Simulation summary

## monoclinic Ba4ErRu3O12 (space group C2/m, monoclinic)
r2SCAN results
volume: 14.4 Å³ per atom

## Ni5Au4Ga6 (space group I4/mmm)
r2SCAN results
volume: 13.6 Å³ per atom